Calculated properties

Formula  Space group  Case  Functional  Result
Fe5GaAl2  I4/mmm  neutral Fe vacancy (next to 4 Al, 2 Fe and 2 Ga), 32-atom cell  PBEsol+DMFT  largest local d moment surviving at long times in the paramagnet 2.214 Bohr magnetons; maximum equal-time d-shell moment 2.542 Bohr magnetons
Ta2Rh2In  -  slab cut parallel to the (001) plane, roughly 8 angstroms thick, using the ordered phase's crystallographic axes, outermost tantalum atoms replaced by niobium  PBEsol+DMFT  largest local d moment surviving at long times in the paramagnet 0.265 Bohr magnetons; maximum equal-time d-shell moment 1.802 Bohr magnetons; effective mass enhancement 1.183